{"compound": "Ba5Sn4O13 member of the Ruddlesden-Popper homologous series", "system": "I4/mmm, cell relaxed at zero pressure", "method": "r²SCAN+rVV10", "remark": "not checked against measurements", "O weight at the valence band maximum (VBM)": 0.99, "Sn contribution to the conduction band minimum": 0.63, "O contribution to the conduction band minimum": 0.36}
{"compound": "perovskite BaTiO3 with 1 Nb for Ti and 1 N for O in 8 formula units", "system": "lowest arrangement found, stress-free, space group Cm", "method": "r²SCAN+rVV10", "remark": "not checked against measurements", "O weight at the valence band maximum (VBM)": 0.63, "N weight at the valence band maximum (VBM)": 0.29, "Nb weight at the valence band maximum (VBM)": 0.05, "Ti contribution to the conduction band minimum": 0.73, "Nb contribution to the conduction band minimum": 0.18, "O contribution to the conduction band minimum": 0.07}
{"compound": "anatase TiO2 co-doped with 1 Er and 1 Ta on Ti sites per 16 formula units", "system": "most favorable arrangement found, P1 symmetry, no external stress", "method": "r²SCAN+rVV10", "remark": "not checked against measurements; 4f levels left out", "O weight at the valence band maximum (VBM)": 0.96, "Ti contribution to the conduction band minimum": 0.93}
{"compound": "BaTiO3–BaSnO3 perovskite superlattice with (111) orientation", "system": "2 + 2 cation planes per period, cell relaxed to zero stress, R-3m", "method": "r²SCAN+rVV10", "remark": "not checked against measurements; its symmetry isn't settled", "O weight at the valence band maximum (VBM)": 0.99, "Ti contribution to the conduction band minimum": 0.86, "O contribution to the conduction band minimum": 0.08}
{"compound": "(Y + Cl)-doped rutile TiO2 (16-f.u. cell, 1 Ti replaced with Y, 1 O replaced with Cl)", "system": "lowest-energy configuration found, relaxed to zero stress, space group Cm", "method": "r²SCAN+rVV10", "remark": "not checked against measurements; the rutile cell can't hold a distortion that may lower it", "O weight at the valence band maximum (VBM)": 0.94, "Ti contribution to the conduction band minimum": 0.95, "O contribution to the conduction band minimum": 0.05}
{"compound": "perovskite-phase PbTiO3", "system": "(110) epitaxial film at a biaxial misfit strain of +2%, P1 phase", "method": "r²SCAN+rVV10", "remark": "not checked against measurements", "O weight at the valence band maximum (VBM)": 0.66, "Pb weight at the valence band maximum (VBM)": 0.33, "Ti contribution to the conduction band minimum": 0.93, "O contribution to the conduction band minimum": 0.07}
{"compound": "periodic anatase TiO2/SnO2 (001) heterostructure", "system": "5 + 1 cation planes per period, cell relaxed to zero stress, I-4m2", "method": "r²SCAN+rVV10", "remark": "not checked against measurements", "O weight at the valence band maximum (VBM)": 0.97, "Ti contribution to the conduction band minimum": 0.98}
{"compound": "perovskite SrTiO3 with 6 Ba for Sr and 6 Zr for Ti in 8 formula units", "system": "one quasi-random cell, stress-free, space group Cm", "method": "r²SCAN+rVV10", "remark": "not checked against measurements", "O weight at the valence band maximum (VBM)": 0.99, "Ti contribution to the conduction band minimum": 0.62, "Zr contribution to the conduction band minimum": 0.29, "O contribution to the conduction band minimum": 0.06}